With DFT (LDA), we obtain for Cd1 Hg2 Mg2 S5 in No. 119 a second-order elastic constant C13 of 58.01 GPa, a second-order elastic constant C33 of 71.67 GPa, a second-order elastic constant C44 of 26.07 GPa, a Poisson's ratio (Voigt–Reuss–Hill average) of 0.377, a longitudinal wave velocity of the polycrystalline aggregate of 4.137 km s⁻¹ and a v_t (polycrystal) of 1.838 km s⁻¹.
Calculations on the (11-20) surface of Ca2NCl in R-3m (5.4 Å film) with r2SCAN+D3(BJ)-ATM yield an E_surf of 1.27 J/m2.
Calculations on Cl5 K2 Na3 in No. 139 with PET-OMAD-S (machine-learned potential) yield a ΔH_f of -1.87 eV atom⁻¹.
Calculations on C3 Ge1 Si8 in No. 8 with GFN1-xTB (tight binding) yield a DOS within ~0.4 eV of E_F of 0.160 states/eV per atom.
Calculations on the (100) surface of MgSiO3 in C2/m (18.8 Å film) with revPBE (remark: doubtful: it includes the strain energy of another functional's geometry) yield an E_surf of -0.04 J/m2.
Calculations on O-site N (NO) (site 2 of 2) in SiO2 (silica) in No. 182 (1 out of 24) with DFT (PBE) yield a substitution energy of 5.40 eV.
Calculations on Nb1 Se3 Te1 W1 in No. 156 with PW91 (remark: doubtful) yield a DOS within ~0.4 eV of E_F of 0.451 states/eV per atom.
With PBE+D3(BJ), we obtain for the (100) surface of LaAlO3 (lanthanum aluminate) in No. 140 (5.4 Å thick film) a calculated band gap E_g of 3.55 eV. As measured, bulk LaAlO3 (perovskite) has a band gap of 5.6 eV (d-state bandgap).
Calculations on Ba1 O9 Sn1 Sr2 Ti2 in No. 156 with DFT (PBE) (remark: doubtful: the cell and its end members may not have kept one structure) yield an excess enthalpy over a mechanical mixture of P-3m1 BaSr2Ti3O9 and P-3m1 BaSr2Sn3O9 of -1.863 meV/atom.
Calculations on the (100) surface of Li2CaGeO4 (lithium calcium germanate) in No. 121 (10.3 Å thick film) with rigid-ion Morse (force field) yield an E_surf of 1.16 J/m2.
With DFT (LDA), we obtain for the (001) surface of HfGe2 (hafnium digermanide) in No. 63 (9.3 Å thick film) a work function of 4.47 eV.
Calculations on the Al1 Au4 (10-11) surface in No. 166 (7.7 Å thick film) with DFT (PBEsol) yield a work function of 4.87 eV.
With DFT (r2SCAN), we obtain for Al2 O6 Pb1 Sn1 in No. 146 a lattice parameter a of 5.258 Å and a c-axis lattice parameter of 13.67 Å.
With WC, we obtain for a sheet of BN in P-6m2 (1 layer) (remark: doubtful) a m_e* of 0.93 m_0.
With DFT (PBEsol), we obtain for the (010) surface of Al2O3 in Pnnm (19.4 Å film) an ionization potential (IP) of 7.44 eV.
Calculations on neutral Al on the Ni site (AlNi) in Al5 Cu1 Ni4 in No. 83 (calculated in a cell of 30 atoms) with DFT (LDA) yield a DOS within ~0.4 eV of E_F of 0.281 states/eV per atom.
Calculations on a neutral missing Al atom (VAl) (site 3 of 6) in Al6 As6 Ga1 P1 in No. 44 (28-atom cell, chemical potentials of the pure elements) with DFT (PBE) yield an E_f of 3.79 eV.
With revPBE+D3(BJ), we obtain for the CrB-type calcium monosilicide (001) surface (5.8 Å thick film) (remark: doubtful: it includes the strain energy of another functional's geometry) an E_surf of 1.32 J/m2.
Calculations on a slab model of the (110) surface of RuAl (ruthenium aluminide) (thickness of about 11 Å, with substitution of the outermost Al by Ta) with DFT (PBE) (remark: doubtful) yield a DOS within ~0.2 eV of E_F of 0.705 states/eV per atom.
Calculations on the Co6 Fe1 (11-20) surface in No. 166 (6.1 Å thick film) with DFT (PBEsol) yield a ⟨d_NN⟩ of 2.363 Å, an extent of the slab's atomic coordinates along the surface normal of 5.025 Å and a shortest nearest-neighbor distance of 2.331 Å.
Calculations on neutral Si on the C site (SiC) (site 1 of 6) in C6 Pb1 Si5 in No. 156 (calculated in a cell of 36 atoms) with HSEsol yield a calculated largest E_g near the Fermi energy of 0.865 eV and a calculated E_gap (HOMO-LUMO) of 0.865 eV.
Calculations on the (11-20) surface of CoPd in P-6m2 (9.3 Å film) with DFT (PBE) yield a magnetic moment per atom of 1.11 Bohr magnetons per atom.
Calculations on a neutral missing Al atom (VAl) (site 4 of 4) in Al9 Nb2 Ta1 in No. 71 (calculated in a cell of 36 atoms) with DFT (r2SCAN) yield a DOS within ~0.4 eV of E_F of 0.301 states/eV per atom.
With DFT (PBE), we obtain for Hf1 Se4 Zr1 in No. 119 (remark: doubtful: it includes the strain energy of another functional's geometry) a ΔH_f of -1.18 eV atom⁻¹.